[HSE06] hexagonal La2O3 (P-3m1), Si on La's site next to interstitial O, charge +2, spin 1/2, about Cs symmetry, nucleus: La with 7 O at 2.34 to 2.77 Å, 4.77 Å from the atom with the most spin: net spin on the atom (in its Voronoi cell) = 0.001 electrons
[CCSD(T)//ωB97X-D3(BJ)] gaseous WF2Cl4, name: tetrachlorodifluorotungsten (remark: not checked against measurements): vertical ionization energy = 11.34 eV, adiabatic ionization energy = 10.49 eV, vertical electron affinity = 4.00 eV, adiabatic electron affinity = 4.26 eV, anion vertical detachment energy = 4.41 eV
[r²SCAN+rVV10] bare Rh(111), band of the skeletal bend at N bonded to two C and two Rh (mixed with the symmetric Rh-N stretch of N bonded to two C and two Rh; rock of CH3 bonded to N; the higher in wavenumber of 2 such; one mode per cell) at the reacting site before the step NMe2* + H* → HNMe2 (earlier: HNMe2 dissociates at a bond to H), 1.0 nm² cell (remark: such values missed their lab check in r2SCAN+rVV10): harmonic wavenumber = 518 cm-1, harmonic wavenumber with D in place of H = 443 cm-1
[rev-vdW-DF2] OH-terminated α-cristobalite SiO2(101) with 4.9 single Si-OH groups per nm², band of the antisymmetric C-H stretch of CH2 bonded to C and O (one mode per cell) at the reacting site after the step O-H* + SiMe3(OEt) → O-SiMe2(OEt)* + CH4, in-plane cell area of 1.6 nm² (remark: the product may have lower forms): mean length of the stretching bonds = 1.105 Å
[HSE06] H interstitial in 4:1:1 (In:Ga:Sn) amorphous In-Ga-Sn oxide, mean value over samples (remark: a learned potential made the glass; not checked against measurements; the RPA puts such levels lower in energy; some of its traps are shallow in r2SCAN, and may ionise in a larger cell): transition level below conduction band (+1/-1, between each charge's most stable site) = -0.83 eV
[r²SCAN+rVV10] wurtzite AlN with Zn on 16.7% of the cation sites and Ti on 16.7% of the cation sites, (0001) film at +3% biaxial strain, one quasi-random Al32Zn8Ti8N48 cell, uniform polarization reversal through the layered hexagonal structure (remark: this method missed its lab check; real films switch at far lower fields): intrinsic coercive field from the path's steepest slope (forward) = 15.6 MV/cm, intrinsic coercive field from the path's steepest slope (backward) = 15.0 MV/cm
[r²SCAN+rVV10 on rescaled rev-vdW-DF2 geometries] single H_Al defect 5.7 Å beneath the Al-terminated NiAl(100) surface, H relaxed to one side of the vacancy, including the energy of vacancy formation (remark: the same calculation in rev-vdW-DF2 missed its lab check on pure metals; the clean slab may be magnetic): substitution energy (H taken from gaseous ½ H2, Al returned to solid Al) = 2.84 eV
[r2SCAN] a-Ga-Zn-O (cation ratio Ga:Zn = 5:1), Ga atom (bonded to 4 O at 1.86 to 1.91 Å), defect-free, melt-quenched sample 6 (remark: such values missed their lab check; a learned potential made the glass; the sign means little, as η is near 1): quadrupole coupling C_Q of ⁷¹Ga = -17.5 MHz, field-gradient asymmetry η = 0.94
[r²SCAN-D4/SMD//B3LYP-D4 with 12 explicit outer waters] ionization of [Au(C5H7O2)(H2O)] in water to its conjugate base [Au(C5H7O2)(OH)]⁻ and H⁺, ligand, in any protonation state: acetylacetonate (remark: the same calculation in ωB97M-V/SMD missed its lab check; the method's mean absolute error on like measurements is 2.6 log units): pKa at 25 °C = 6.4
[RPBE on rescaled r²SCAN geometries] tetragonal dititanium nitride (Ti2N) (P4_2/mnm), S bound to the Ti vacancy, 5 Ti and 4 N around the S atom, energy to form the vacancy counted, S2 gas as the S source, removed Ti placed in a pure Ti reservoir (remark: not checked against measurements): solution energy (without zero-point energy) = 1.85 eV, solution energy (with zero-point energy from r2SCAN) = 1.89 eV
[RPBE//r²SCAN+rVV10] otherwise clean 1 ML Ge/Si(001)-(2×1), reaction GeCl3* → GeCl2* + Cl* (decomposition of an adsorbed fragment; the group's Cl moves to a surface Ge atom that is two bonds from its site, and its Ge atom bonds to a surface Ge atom that is two bonds from its site) at the two atoms of one dimer (Ge-GeCl3 and Ge-Cl), A = 2.36 nm² per surface cell (remark: not checked against measurements; a state with two lone dangling bonds may have a lower, spin-polarized form): reaction energy = 0.10 eV
[HSE06] interstitial O atom near the interface of a SiO2 layer on Si(111), 6.2 Å deep into amorphous SiO2 (interface 1), Q = 0 bonded to 2 Si, Q = -2 bonded to 2 Si, Fermi level at the Si valence band maximum, with respect to O2 molecules (remark: one site in one model; includes a wider rearrangement of the stack; not converged with the cell's size; its depth differs with its charge; not checked against measurements): formation energy (charge -2) = 2.29 eV